First-principles data

inverse spinel CuGa₂O₄ (space group #74)
functional: r2SCAN meta-GGA
electron effective mass for density of states calculations: 22 m_0
effective density of states for electrons at T = 300 K: 2.6e+21 per cm³
energy distance to the next-lowest conduction band with the same spin orientation: 0.01 eV
valence-band hole effective mass: 4.0 m_0
mh* (DOS): 4.0 m_0
valence-band effective DOS at 300 K: 2e+20 per cm³

Tl₂Ac₂NpS₆ (space group #12)
functional: r²SCAN+rVV10
electron effective mass for density of states calculations: 7.0 m_0
effective density of states for electrons at T = 300 K: 4.6e+20 per cm³
energy distance to the next-lowest conduction band with the same spin orientation: 0.00 eV
valence-band hole effective mass: 1.9 m_0
mh* (DOS): 3.8 m_0
valence-band effective DOS at 300 K: 1.9e+20 per cm³

Gd₅Y₁₁O₂₄ (space group #1)
functional: r2SCAN meta-GGA
electron effective mass for density of states calculations: 0.52 m_0
effective density of states for electrons at T = 300 K: 9.4e+18 per cm³
energy distance to the next-lowest conduction band with the same spin orientation: 0.40 eV
absolute energy difference between the majority- and minority-spin conduction band edges: 0.02 eV
valence-band hole effective mass: 6.5 m_0
mh* (DOS): 4.9 m_0

WO3 (space group Pnma)
functional: r2SCAN meta-GGA
electron effective mass for density of states calculations: 1.0 m_0
effective density of states for electrons at T = 300 K: 2.6e+19 per cm³
energy offset of the second conduction band from the first: 0.00 eV
valence-band hole effective mass: 3.5 m_0
mh* (DOS): 7.9 m_0
valence-band effective DOS at 300 K: 5.6e+20 per cm³

gamma-(NH₄)₂SiF₆
functional: r²SCAN+rVV10
electron effective mass for density of states calculations: 0.55 m_0
effective density of states for electrons at T = 300 K: 1e+19 per cm³
energy offset of the second conduction band from the first: 1.71 eV
valence-band hole effective mass: 25 m_0
mh* (DOS): 27 m_0
valence-band effective DOS at 300 K: 3.5e+21 per cm³

rock-salt PbSe (space group Fm-3m)
functional: HSE06 + SOC
electron effective mass for density of states calculations: 0.14 m_0
effective density of states for electrons at T = 300 K: 1.3e+18 per cm³
valence-band hole effective mass: 0.074 m_0
mh* (DOS): 0.15 m_0
valence-band effective DOS at 300 K: 1.4e+18 per cm³
observed: hole mass = 0.34 m_e (halite)

Li₄NiPd₃O₈ (space group #12)
functional: r²SCAN+U
electron effective mass for density of states calculations: 0.70 m_0
effective density of states for electrons at T = 300 K: 1.5e+19 per cm³
energy distance to the next-lowest conduction band with the same spin orientation: 0.13 eV
valence-band hole effective mass: 2.3 m_0
mh* (DOS): 3.3 m_0
valence-band effective DOS at 300 K: 1.5e+20 per cm³

AcHgIO6 (space group P312)
functional: r2SCAN meta-GGA
electron effective mass for density of states calculations: 0.44 m_0
effective density of states for electrons at T = 300 K: 7.4e+18 per cm³
energy offset of the second conduction band from the first: 2.38 eV
valence-band hole effective mass: 5.8 m_0
mh* (DOS): 9.4 m_0
valence-band effective DOS at 300 K: 7.2e+20 per cm³

Sc₆PuO₁₂ (space group #148)
functional: r2SCAN meta-GGA
electron effective mass for density of states calculations: 15 m_0
effective density of states for electrons at T = 300 K: 1.4e+21 per cm³
energy distance to the next-lowest conduction band with the same spin orientation: 0.00 eV
absolute energy difference between the majority- and minority-spin conduction band edges: 0.64 eV
valence-band hole effective mass: 18 m_0
mh* (DOS): 9.7 m_0

CsLuW₂O₈ (space group #13)
functional: r2SCAN meta-GGA
electron effective mass for density of states calculations: 5.2 m_0
effective density of states for electrons at T = 300 K: 3e+20 per cm³
energy offset of the second conduction band from the first: 0.16 eV
valence-band hole effective mass: 11 m_0
mh* (DOS): 11 m_0
valence-band effective DOS at 300 K: 9.1e+20 per cm³

RbTl₂Al₃F₁₂ (space group #166)
functional: r2SCAN meta-GGA
electron effective mass for density of states calculations: 5.9 m_0
effective density of states for electrons at T = 300 K: 3.6e+20 per cm³
energy offset of the second conduction band from the first: 0.32 eV
valence-band hole effective mass: 17 m_0
mh* (DOS): 27 m_0
valence-band effective DOS at 300 K: 3.5e+21 per cm³

C₁₂H₉Cl₃N₂Sn (space group #2)
functional: r²SCAN+rVV10
electron effective mass for density of states calculations: 8.8 m_0
effective density of states for electrons at T = 300 K: 6.6e+20 per cm³
energy offset of the second conduction band from the first: 0.06 eV
valence-band hole effective mass: 3.6 m_0
mh* (DOS): 4.6 m_0
valence-band effective DOS at 300 K: 2.4e+20 per cm³

Li₂SiSe₃ (space group #36)
functional: r2SCAN meta-GGA
electron effective mass for density of states calculations: 1.6 m_0
effective density of states for electrons at T = 300 K: 5.1e+19 per cm³
energy offset of the second conduction band from the first: 0.21 eV
valence-band hole effective mass: 1.3 m_0
mh* (DOS): 2.7 m_0
valence-band effective DOS at 300 K: 1.1e+20 per cm³

GdTa3O9 (space group P21/m)
functional: r2SCAN meta-GGA
electron effective mass for density of states calculations: 1.3 m_0
effective density of states for electrons at T = 300 K: 3.5e+19 per cm³
energy distance to the next-lowest conduction band with the same spin orientation: 0.14 eV
valence-band hole effective mass: 3.3 m_0
mh* (DOS): 10 m_0
valence-band effective DOS at 300 K: 8e+20 per cm³

LiEuB3S6 (space group Cc)
functional: r2SCAN meta-GGA
electron effective mass for density of states calculations: 4.3 m_0
effective density of states for electrons at T = 300 K: 2.2e+20 per cm³
energy distance to the next-lowest conduction band with the same spin orientation: 0.04 eV
absolute energy difference between the majority- and minority-spin conduction band edges: 0.09 eV
mh* (DOS): 32 m_0
valence-band effective DOS at 300 K: 4.6e+21 per cm³

NaBeVO4 (space group I-4)
functional: r2SCAN meta-GGA
electron effective mass for density of states calculations: 6.8 m_0
effective density of states for electrons at T = 300 K: 4.5e+20 per cm³
energy offset of the second conduction band from the first: 0.01 eV
valence-band hole effective mass: 8.8 m_0
mh* (DOS): 16 m_0
valence-band effective DOS at 300 K: 1.7e+21 per cm³

KMnFeCl6 (space group P312)
functional: r²SCAN+U+rVV10
electron effective mass for density of states calculations: 13 m_0
effective density of states for electrons at T = 300 K: 1.1e+21 per cm³
energy distance to the next-lowest conduction band with the same spin orientation: 0.01 eV
absolute energy difference between the majority- and minority-spin conduction band edges: 3.01 eV
valence-band hole effective mass: 9.0 m_0
mh* (DOS): 7.4 m_0

FeHfF₆ (space group #2)
functional: r²SCAN+U
electron effective mass for density of states calculations: 14 m_0
effective density of states for electrons at T = 300 K: 1.4e+21 per cm³
energy distance to the next-lowest conduction band with the same spin orientation: 0.03 eV
valence-band hole effective mass: 44 m_0
mh* (DOS): 26 m_0
valence-band effective DOS at 300 K: 3.3e+21 per cm³

YAl₇N₈ (space group #8)
functional: r2SCAN meta-GGA
electron effective mass for density of states calculations: 0.30 m_0
effective density of states for electrons at T = 300 K: 4.1e+18 per cm³
energy offset of the second conduction band from the first: 1.04 eV
valence-band hole effective mass: 6.3 m_0
mh* (DOS): 8.6 m_0
valence-band effective DOS at 300 K: 6.4e+20 per cm³

C₇H₉Br₄NTi (space group #41)
functional: r²SCAN+rVV10
electron effective mass for density of states calculations: 16 m_0
effective density of states for electrons at T = 300 K: 1.6e+21 per cm³
energy offset of the second conduction band from the first: 0.00 eV
valence-band hole effective mass: 12 m_0
mh* (DOS): 9.8 m_0
valence-band effective DOS at 300 K: 7.7e+20 per cm³

C₁₀H₂₄CuN₄O₁₄ (space group #2)
functional: r²SCAN+rVV10
electron effective mass for density of states calculations: 18 m_0
effective density of states for electrons at T = 300 K: 1.9e+21 per cm³
energy distance to the next-lowest conduction band with the same spin orientation: 1.11 eV
absolute energy difference between the majority- and minority-spin conduction band edges: 1.11 eV
mh* (DOS): 16 m_0
valence-band effective DOS at 300 K: 1.7e+21 per cm³

Na₂TlYF₈ (space group #47)
functional: r2SCAN meta-GGA
electron effective mass for density of states calculations: 0.92 m_0
effective density of states for electrons at T = 300 K: 2.2e+19 per cm³
energy offset of the second conduction band from the first: 4.36 eV
valence-band hole effective mass: 3.1 m_0
mh* (DOS): 3.9 m_0
valence-band effective DOS at 300 K: 1.9e+20 per cm³

Li₂YInS₄ (space group #10)
functional: r2SCAN meta-GGA
electron effective mass for density of states calculations: 0.59 m_0
effective density of states for electrons at T = 300 K: 1.1e+19 per cm³
energy offset of the second conduction band from the first: 1.56 eV
valence-band hole effective mass: 1.0 m_0
mh* (DOS): 2.2 m_0
valence-band effective DOS at 300 K: 8.4e+19 per cm³

Cs₂SrNiF₆ (space group #225)
functional: r²SCAN+U
electron effective mass for density of states calculations: 44 m_0
effective density of states for electrons at T = 300 K: 7.3e+21 per cm³
energy distance to the next-lowest conduction band with the same spin orientation: 0.00 eV
mh* (DOS): 41 m_0
valence-band effective DOS at 300 K: 6.7e+21 per cm³
energy offset ΔE to the next same-spin valence band: 0.00 eV

Dy2TmN3 (space group P-3m1)
functional: r2SCAN meta-GGA
electron effective mass for density of states calculations: 0.56 m_0
effective density of states for electrons at T = 300 K: 1.1e+19 per cm³
energy offset of the second conduction band from the first: 3.53 eV
valence-band hole effective mass: 0.47 m_0
mh* (DOS): 1.1 m_0
valence-band effective DOS at 300 K: 2.9e+19 per cm³

AlSeCl (space group #12)
functional: r²SCAN+rVV10
electron effective mass for density of states calculations: 1.6 m_0
effective density of states for electrons at T = 300 K: 5e+19 per cm³
energy offset of the second conduction band from the first: 0.49 eV
valence-band hole effective mass: 1.2 m_0
mh* (DOS): 2.5 m_0
valence-band effective DOS at 300 K: 1e+20 per cm³

Li₃Fe(CO₃)(PO₄) (space group #11)
functional: r²SCAN+U
electron effective mass for density of states calculations: 27 m_0
effective density of states for electrons at T = 300 K: 3.5e+21 per cm³
energy distance to the next-lowest conduction band with the same spin orientation: 0.00 eV
valence-band hole effective mass: 9.3 m_0
mh* (DOS): 13 m_0
valence-band effective DOS at 300 K: 1.2e+21 per cm³

BaMn(CO₃)₂ (space group #148)
functional: r²SCAN+U
electron effective mass for density of states calculations: 1.1 m_0
effective density of states for electrons at T = 300 K: 2.8e+19 per cm³
energy distance to the next-lowest conduction band with the same spin orientation: 0.22 eV
valence-band hole effective mass: 2.8 m_0
mh* (DOS): 5.5 m_0
valence-band effective DOS at 300 K: 3.3e+20 per cm³

Rb₂Ti(IO₃)₆ (space group #148)
functional: r2SCAN meta-GGA
electron effective mass for density of states calculations: 6.8 m_0
effective density of states for electrons at T = 300 K: 4.4e+20 per cm³
energy offset of the second conduction band from the first: 0.00 eV
valence-band hole effective mass: 5.7 m_0
mh* (DOS): 5.5 m_0
valence-band effective DOS at 300 K: 3.2e+20 per cm³

TlPt(SO₄)₂ (space group #12)
functional: r2SCAN meta-GGA
electron effective mass for density of states calculations: 4.5 m_0
effective density of states for electrons at T = 300 K: 2.4e+20 per cm³
energy distance to the next-lowest conduction band with the same spin orientation: 0.33 eV
valence-band hole effective mass: 10 m_0
mh* (DOS): 9.9 m_0
valence-band effective DOS at 300 K: 7.8e+20 per cm³

MoBr₂Cl (space group #59)
functional: r²SCAN+U+rVV10
electron effective mass for density of states calculations: 4.0 m_0
effective density of states for electrons at T = 300 K: 2e+20 per cm³
energy distance to the next-lowest conduction band with the same spin orientation: 0.00 eV
valence-band hole effective mass: 4.4 m_0
mh* (DOS): 3.8 m_0
valence-band effective DOS at 300 K: 1.9e+20 per cm³

CsNiMnCl₆ (space group #5)
functional: r²SCAN+U+rVV10
electron effective mass for density of states calculations: 7.7 m_0
effective density of states for electrons at T = 300 K: 5.3e+20 per cm³
energy distance to the next-lowest conduction band with the same spin orientation: 2.25 eV
valence-band hole effective mass: 22 m_0
mh* (DOS): 13 m_0
valence-band effective DOS at 300 K: 1.2e+21 per cm³